Computed values

Crystal, Space group, Theory, Theoretical band-gap energy [eV]
Ac₅Pd₂O₁₂, C2/m, DFT-HSE06, 0.06